Fe on Ga's site next to a vacancy of Ga in wurtzite GaN (P63mc) (charge -3, spin 5/2, about C1 symmetry, nucleus: Ga with 4 N at 1.92 to 1.96 Å, 3.2 Å from the atom with the most spin, the higher in isotropic coupling's size of 2 such) was studied in DD-PBE0 on HSE06 geometries (remark: the isotropic part lacks core polarization), where its ⁶⁹Ga isotropic hyperfine coupling equals 8.42 MHz and its dipolar hyperfine coupling T(⁶⁹Ga) (A∥ = A_iso + 2T) equals 0.80 MHz.